Calculated properties

Compound, System, Functional, Remark, ¹¹⁵In nuclear quadrupole coupling constant (C_Q) [MHz]
a-InGaZnO4 model prepared by cooling at 3 K/ps, "In atom (bonded to 5 O; 3.18 Å from the defect) at an O vacancy holding one H (charge -1; as H on metal; the missing O was bonded to 2 In and 1 Ga; nearest metals Ga at 1.7 Å, In at 1.8 Å, In at 2.2 Å, Ga at 3.3 Å and Zn at 3.5 Å)", LAK on r²SCAN geometries, "such values missed their lab check, which had only other elements; a learned potential made the glass; it may ionize in a larger cell; metals trap two of the electrons, and in HSE06 such forms are almost never as stable as charge +1", -272